PBEsol predicts that Ca8Zn3Ag (space group P422) (remark: doubtful: the cell and its end members may not have kept one structure) has an E_mix (ref. Ca₂Ag and Ca₂Zn, both I4/mcm) of -0.136 meV/atom.
PBEsol predicts that Ca₈ZnAg₃ (space group P422) (remark: doubtful: the cell and its end members may not have kept one structure) has an E_mix (ref. Ca₂Ag and Ca₂Zn, both I4/mcm) of -0.547 meV/atom.